DFT results

When S6Sn3Te2Zr (P3m1, #156) is calculated with rVV10, the lowest optical phonon at the zone centre (negative if imaginary) is 16.41 cm⁻¹. We ran r²SCAN on CaIrO6Pt (P312, #149) and found that its lowest optical phonon at the zone centre (negative if imaginary) is 154.4 cm⁻¹. When spinel CdIn2O4 (Fd-3m) (+1% uniaxial strain along [001]) is calculated with r²SCAN, the lowest optical phonon at the zone centre (negative if imaginary) is 85.82 cm⁻¹. When P5Y (P2_1/m, #11) (+1.6% axial strain along [010] at fixed cross-section) is calculated with r²SCAN, the lowest optical phonon at the zone centre (negative if imaginary) is 101.8 cm⁻¹. When MgSSe3Zn3 (Cm, #8) is calculated with PET-OMat-S (machine-learned potential), the lowest optical phonon at the zone centre (negative if imaginary) is 55.96 cm⁻¹. When CuNiScY (F-43m, #216) is calculated with SevenNet-l3i5 (machine-learned potential), the lowest optical phonon at the zone centre (negative if imaginary) is 69.47 cm⁻¹. When Cu4InSc (F-43m, #216) is calculated with HSE03, the lowest optical phonon at the zone centre (negative if imaginary) is 100.2 cm⁻¹. When Be2HgTe4Zn (Pmm2, #25) is calculated with HSE, the lowest optical phonon at the zone centre (negative if imaginary) is 36.43 cm⁻¹. We ran EAM (force field) on TiPt8 (I4/mmm) and found that its lowest optical phonon at the zone centre (negative if imaginary) is 79.02 cm⁻¹. We ran MACE-MPA-0 (machine-learned potential) on PdPtSb2Sr2 (Pc, #7) (in the unit cell of Sr2PdPtAs2) and found that its lowest optical phonon at the zone centre (negative if imaginary) is 38.14 cm⁻¹. When B3GaInN5 (Cm, #8) is calculated with MACE-MPA-0 (machine-learned potential), the lowest optical phonon at the zone centre (negative if imaginary) is 110.7 cm⁻¹. We ran PET-OMAD-S (machine-learned potential) on B2C2Sr (I4/mcm, #140) and found that its lowest optical phonon at the zone centre (negative if imaginary) is 146.0 cm⁻¹, its mean lattice thermal conductivity at 300 K is 30.94 W/(m K), its lattice thermal conductivity across the c axis at 300 K is 41.11 W/(m K), its lattice thermal conductivity along the c axis at 300 K is 10.61 W/(m K) and its mean lattice thermal conductivity at 300 K with a single isotope of each element is 33.63 W/(m K). When 2H-Si0.5Ge0.5 is calculated with GGA-PBEsol, the lowest optical phonon at the zone centre (negative if imaginary) is 67.04 cm⁻¹. When CsNa2LaI6 (R3) is calculated with SevenNet-l3i5+D3(BJ) (machine-learned potential), the lowest optical phonon at the zone centre (negative if imaginary) is 24.28 cm⁻¹. When AsLiSr (P6_3/mmc, #194) is calculated with GGA-PBEsol, the lowest optical phonon at the zone centre (negative if imaginary) is 85.86 cm⁻¹. We ran HSE on VTaGe4 (C2/m) and found that its lowest optical phonon at the zone centre (negative if imaginary) is 133.8 cm⁻¹.